| Compound | Space group | Case | Functional | Result |
|---|---|---|---|---|
| Al3As2Sb | Imm2 | +1% biaxial strain in the (001) plane | SevenNet-l3i5 (machine-learned potential) | strain energy per atom 1.284 meV per atom; mean in-plane stress (negative in compression) 0.786 GPa |
| ordered Cu3Sn0.5Si0.5 | Pmm2, No. 25 | uniaxially strained by +2.4% along [010] | PET-OMAD-S (machine-learned potential) | strain energy per atom 1.280 meV per atom; σ (uniaxial, tension positive) 1.289 GPa |
| stannite-type Cu2HgSnSe4 | - | uniaxially strained by +4.5% along [001] | r²SCAN | strain energy per atom 5.648 meV per atom; σ (uniaxial, tension positive) 1.727 GPa |
| Ge1 N8 Si2 Sn3 | Pm, No. 6 | biaxial ε_∥ = +1.2%, (001) plane | PBEsol | strain energy per atom 2.790 meV per atom; mean in-plane stress (negative in compression) 2.900 GPa |